Compound  Symmetry  Functional  Sizes of spin moments (with spin-orbit coupling, Cu) [μB]
Na3Cu2SbO6  C2/m, no. 12  r²SCAN+U  0.69